DFT results

crystal  system  theory  remark  result
amorphous InGaZnO4  In atom (neighbours O at 2.09, 2.12, 2.19, 2.20 and 2.20 Å; nearest metal Ga at 2.92 Å; 6.23 Å from the defect) at an O vacancy holding one H (charge 0; as H on metal; the missing O was bonded to 1 In, 1 Ga and 1 Zn; nearest metals Ga at 1.8 Å, Zn at 2.1 Å, In at 2.5 Å, Zn at 2.7 Å and Zn at 3.2 Å)  HSE06 on r2SCAN geometries  a learned potential made the glass; it may ionize in a larger cell; this form is never the stable one in HSE06  site-projected s spin magnetisation (PAW sphere) 0.003 electrons; p contribution to the atom's net spin in its projector augmented-wave (PAW) sphere 0.000 electrons; l = 2 spin population in the atom's PAW augmentation sphere 0.000 electrons
NHNH/HfN(100) with mixed Hf/N termination  -  detailed balance with unit sticking on r2SCAN+rVV10//rev-vdW-DF2  the same calculation in rev-vdW-DF2 missed its lab check on binding energies; the program warned about an electronic state  log10 k_des(200 °C) in s⁻¹ -19.7; log10 k_des(300 °C) in s⁻¹ -13.4; log10 k_des(400 °C) in s⁻¹ -8.9
O at the Σ5 (310)[001] symmetric tilt grain boundary in fcc Rh  1.09 at/nm² of solute  r²SCAN  this method missed its lab check  impurity segregation energy at its preferred segregation site, relative to its preferred site in bulk rhodium (negative if bound) -1.35 eV
biaxially strained (+1.5%) GaN(0001) with H termination outside the reaction site  reaction NH3(g) + CH3* → NH2* + CH4(g) (exchange with a surface group; the molecule's H atom bonds to the surface group's C atom, and the rest of the molecule stays on the surface) at a surface Ga atom, 3/4 ML H, with an H-terminated Ga neighbour, 1.08 nm² supercell  HSE06-D3(BJ)//r2SCAN+rVV10  not checked against measurements  activation energy from the adsorbed state 1.57 eV; ΔETS with reactants at infinite separation as reference -0.36 eV; backward barrier from the adsorbed products 0.27 eV